Computed values

Tc on the Al site in AlN (charge +1, spin 1/2, about Cs symmetry, nucleus: Al with 4 N at 1.89 to 1.91 Å, 3.22 Å from the atom with the most spin) was studied in PBEsol on HSE06 geometries (remark: the isotropic part lacks core polarization), where its ²⁷Al isotropic hyperfine coupling constant equals 12.5 MHz and its axial part b of the aluminum-27 hyperfine interaction (A∥ = A_iso + 2b) equals 1.98 MHz.

Ca on the Al site next to Ca on the Al site in corundum (Al2O3) (charge -1, spin 1/2, about C1 symmetry, nucleus: Al with 6 O at 1.85 to 1.98 Å, 2.76 Å from the atom with the most spin) was studied in PBEsol on HSE06 geometries (remark: the isotropic part lacks core polarization), where its ²⁷Al isotropic hyperfine coupling constant equals -10.2 MHz and its axial part b of the aluminum-27 hyperfine interaction (A∥ = A_iso + 2b) equals 0.62 MHz.